Crystal  Space group  System  Functional  Remark  Result
Co7NiPt2  P4/mmm  -  r²SCAN  -  shear modulus 68 GPa; Young's modulus E 185 GPa
Cu₄PdAl₅O₁₀  #12  -  r²SCAN  the magnetic order is undecided  largest site-resolved magnetic moment 0.09 μB; μ_0M_s 0.02 T; abs((N_↑ − N_↓)/(N_↑ + N_↓)) at EF 45 %; energy advantage of parallel spin alignment over the best alternative arrangement 1 meV per magnetic atom
Cr₂CAs  #166  -  r²SCAN  -  decomposition energy (negative if stable) 112 meV atom⁻¹; D(EF) 0.29 per eV per atom
Fe3Au  Pm-3n  double counting: fixed, bands: r2scan, kelvin: 600  r2SCAN+DMFT at 600 K with a fixed double counting  -  share of the density of states projected onto magnetic ions at the poorer gap edge in dynamical mean-field theory (0 if there is no gap or a wide band sets it) 0.00 %; site-averaged persistent magnetic moment μ_Fe in DMFT 2.28 μB